DFT results

AgCoFeV (Pmmm) by DFT-PBEsol (remark: doubtful) => net magnetization 0.2 μB/atom
LuLaS3 (Pnma) by sX-LDA => calculated E_g (direct) 3.150 eV
AgNi2Sn4 (R-3m) by PET-OMat-S (machine-learned potential) => wavenumber of the lowest-lying optical phonon at the Brillouin zone centre (negative if imaginary) 60.09 cm-1
CuCo2Ca2 (Immm), magnetic configuration: parallel by DFT-PBEsol => average volume per atom 18 Å³/atom